First-principles data

Within WC, AlPt7 [No. 225] is found to have a density of states within about 0.2 eV of the Fermi level of 1.187 states/eV per atom.

Within rVV10, Hf3Te2 [No. 139] (+2.4% biaxial strain parallel to (001)) is found to have a density of states within about 0.2 eV of the Fermi level of 0.628 states/eV per atom, an energy relative to the unstrained cell of 16.24 meV/atom and a mean in-plane stress, positive in tension of 4.188 GPa.

Within LAK, Ga3NbTi4 [No. 139] is found to have a density of states within about 0.2 eV of the Fermi level of 0.442 states/eV per atom.

Within SOGGA, Zn5Ag [No. 216] is found to have a density of states within about 0.2 eV of the Fermi level of 0.282 states/eV per atom.